| Formula | Space group | System | Theory | Remark | Ionization energy [eV] |
|---|---|---|---|---|---|
| Ba2Al2S5(100) slab | C2/c | top layer S, then S and Ba, from the bulk band edges | r2SCAN+rVV10 | - | 6.20 |
| La2ScRhO6(001) slab | P21/c | top layer a half-occupied layer of La2O2, then 2 O, from the bulk band edges | HSE | - | 3.95 |
| BaMoO3(001) slab | C2221 | top layer Mo, then BaO3, from the bulk band edges | r2SCAN+U | - | 4.76 |
| Mg3NF3(100) slab | Pm-3m | top layer Mg2NF, then MgF2, from the bulk band edges | HSE | - | 5.76 |
| ordered Mg0.75Cd0.25S(211) slab | P-43m | top layer a half-occupied layer of Mg2S2, then MgCdS2, from the bulk band edges | HSE | - | 7.10 |
| BaTm2S4 | Pnma | (001) surface, ending in S over BaS, from the bulk band edges | r2SCAN+rVV10 | 4f levels left out | 5.76 |
| ordered BaZr0.75Ti0.25O3(001) slab | P4/mmm | top layer BaO, then TiO2, from the bulk band edges | HSE | - | 4.08 |
| Sr2CuF6 | Cmce | (110) surface, ending in half a plane of F over Sr, from the bulk band edges | r²SCAN | - | 6.25 |
| Cu2MgSiTe4(101) slab | I-42m | top layer a half-occupied layer of Mg, then Te, from the bulk band edges | HSE | - | 5.49 |
| angelellite (Fe4O3(AsO4)2) | P-1 | (10-2)-oriented surface, top layer O, then O and O, from the bulk band edges | r2SCAN+U | - | 7.42 |
| PbZr3O8 | I-42m | (114) surface, ending in O (out of 3 O) over O, half a plane of O and 2 Zr, from the bulk band edges | r²SCAN | - | 7.84 |
| RhSbP(001) slab | P21/c | top layer Sb, then P, from the bulk band edges | r²SCAN | - | 4.92 |
| Ca3Si2O7(001) slab | P21/c | top layer O, then Ca and SiO2, from the bulk band edges | r²SCAN | - | 6.16 |
| Gd3CI3(001) slab | P21/m | top layer 2 I, then Gd, from the bulk band edges | HSE | - | 3.27 |
| Ga4SnSb2Se(101) slab | I-42m | top layer a half-occupied layer of Sn, then Ga, from the bulk band edges | HSE | - | 4.65 |
| cubic CsGeBr3(111) slab | Pm-3m | top layer a half-occupied layer of Ge, then CsBr3, from the bulk band edges | HSE | - | 4.16 |